Simulation summary

Q: What does DFT-r2SCAN give for ordered Sn₀.₂₅Ge₀.₇₅ (No. 115)?
A: The absorptive part of the interband relative permittivity at 0.5 eV is 3.7, the absorptive part of the interband relative permittivity at 0.75 eV is 5.1, the absorptive part of the interband relative permittivity at 1 eV is 5.7, the absorptive part of the interband relative permittivity at 1.25 eV is 9.7, the absorptive part of the interband relative permittivity at 1.5 eV is 15 and the absorptive part of the interband relative permittivity at 2 eV is 14.

Task: estimate the r2SCAN+rVV10 result for Cu2Br13 (P-1).
Answer: atomic volume 30.6 A^3/atom